Mg₂Cd₂SeS₃ (space group Pmm2, #25) by LDA => electron effective mass 0.26 m_e
RbNa2CuO2 (space group I4/mmm) by r2SCAN => electron effective mass 0.70 m_e
PbSb2O6-type CaSb₂O₆ (space group P3̄1m, #162), ε_biax = -4.5% in the (0001) plane by PBEsol => electron effective mass 0.42 m_e
ordered Mg₀.₂Hg₀.₈S (space group I4̄m2, #119) by BLYP+D3(BJ) => electron effective mass 0.05 m_e